Simulation summary

Within DFT (r2SCAN), monoclinic MoFe5 (C2/m) (remark: doubtful) is found to have an energy of formation of 0.08 eV per atom.
Within r2SCAN+D3(BJ), C2MgN2S2 (P21/c) is found to have an energy of formation of -0.29 eV per atom.
Within DFT (r2SCAN), monoclinic Pt2P3N (P2_1) is found to have an energy of formation of -0.44 eV per atom.
MgZrSb (P4/nmm) was studied in MS-B86bl, where its energy of formation equals -0.58 eV per atom.
triclinic MgZn3Ge4As8 (P1) was studied in optB88-vdW (remark: doubtful: it includes the strain energy of another functional's geometry), where its energy of formation equals -0.16 eV per atom.
Within RPA@PBEsol, trigonal RhNiCu (P3m1) (remark: doubtful: it includes the strain energy of another functional's geometry) is found to have an energy of formation of 0.03 eV per atom.
Within BEEF-vdW, tetragonal CaCo2SiPb (I4mm) is found to have an energy of formation of -0.19 eV per atom.
Within hybrid DFT (HSE06), rhombohedral PdPtH6 (R-3) is found to have an energy of formation of 0.06 eV per atom.
monoclinic In2Sb2Te5Se (Pm) was studied in rVV10, where its energy of formation equals -0.21 eV per atom.
Within hybrid DFT (HSE06), cubic CaMgAgY (F-43m) is found to have an energy of formation of -0.14 eV per atom.
Within DFT (r2SCAN), rhombohedral LaAg2Zn (R-3m) is found to have an energy of formation of -0.23 eV per atom.
cubic TiPdNiAl (F-43m) was studied in BLYP (remark: doubtful: it includes the strain energy of another functional's geometry), where its energy of formation equals -0.64 eV per atom.
tetragonal HfCu6Ga (P4/mmm) was studied in LAK (remark: doubtful: it includes the strain energy of another functional's geometry), where its energy of formation equals 0.02 eV per atom.
monoclinic HgGa2PbBr4 (C2/m) was studied in DFT (PBEsol), where its energy of formation equals -0.66 eV per atom.
tetragonal LaRu2Al2B (P4/mmm) was studied in SCAN, where its energy of formation equals -0.76 eV per atom.
orthorhombic NaMgLa2 (Pmm2) was studied in r2SCAN+SOC, where its energy of formation equals 0.10 eV per atom.